Computed values

[PBE] rhombohedral Y₂ScAlO₆ in R-3: cell volume per atom = 11.6 Å^3/atom
[SCAN] monoclinic Ga₂Al₃Sb₄As in Cm, neutral aluminum self-interstitial (Alᵢ), 30 atoms per supercell, pure elements as reference (remark: doubtful: it includes the strain energy of another functional's geometry): formation energy = 1.51 eV